Crystal  Space group  System  Functional  Remark  Result
InPd2  C2/m  -  BLYP  -  electronic density of states near the Fermi level (within about 0.2 eV) 0.290 states/eV per atom
Cu2AgRu (11-20)  P3m1  5.3 Å film  DFT (r2SCAN)  -  electronic density of states near the Fermi level (within about 0.2 eV) 0.569 states/eV per atom; spin polarisation in the vicinity of the Fermi level 7.98 %; maximum atom-resolved spin moment 0.392 μ_B
Mn3Ir  Pm-3m  (111) surface, 6.2 Å film  DFT (r2SCAN)  -  electronic density of states near the Fermi level (within about 0.2 eV) 0.757 states/eV per atom; spin polarisation in the vicinity of the Fermi level -38.37 %; maximum atom-resolved spin moment 4.244 μ_B
GaTi (001)  I41/amd  19.2 Å film  DFT (PBEsol)  -  electronic density of states near the Fermi level (within about 0.2 eV) 0.690 states/eV per atom
Bi2In4Ba (100)  P42/mnm  9.1 Å film  DFT (LDA)  doubtful  electronic density of states near the Fermi level (within about 0.2 eV) 0.356 states/eV per atom
Pb2Ti6O  P-3m1  -  DFT (r2SCAN)  -  electronic density of states near the Fermi level (within about 0.2 eV) 0.866 states/eV per atom
Hf3Si  I-4  (110) surface, 7.6 Å film  r²SCAN+D3(BJ)-ATM  -  electronic density of states near the Fermi level (within about 0.2 eV) 0.894 states/eV per atom
AlGd  -  slab cut parallel to the (110) plane, about 8 Å thick, with In for the outermost Al  DFT (LDA)  -  electronic density of states near the Fermi level (within about 0.2 eV) 1.465 states/eV per atom; spin polarisation in the vicinity of the Fermi level -22.50 %; maximum atom-resolved spin moment 7.069 μ_B